DFT results

| formula | symmetry | system | method | result |
|---|---|---|---|---|
| ordered Ba₀.₅Sr₀.₅AgTeF | P4mm | - | r²SCAN | rms displacement along one axis at 298 K (Ag) 0.162 Å; rms displacement along one axis at 298 K (Ba) 0.105 Å; rms displacement along one axis at 298 K (Sr) 0.112 Å; rms displacement along one axis at 298 K (Te) 0.114 Å; rms displacement along one axis at 298 K (F) 0.118 Å |
| Gd₂SnI₂ | P-3m1 | at T = 600 K | r2SCAN+rVV10 | median speed (heat carriers along the worst direction) 0.76 km/s; median lifetime (heat carriers along the worst direction) 34 ps |